DFT results

PBEsol+U run on ZnS (P3m1), +2% equibiaxial strain in (10-10), other strain components zero finished: computed smallest direct gap = 2.001 eV; vs observed: unstrained ZnS (cubic, F-43m): band gap 3.8 eV (single crystal)
r2SCANh run on Sr3Al2As3P (C2) finished: computed smallest direct gap = 2.035 eV